Simulation summary

SOGGA11 run on ScBiSe in I4/mmm, No. 139 finished: min. optical phonon freq. at Γ (imag. as negative) = -36.51 cm^-1
SCAN+rVV10 run on Ca3PBr3 in Pm-3m finished: m_e* = 0.42 m_0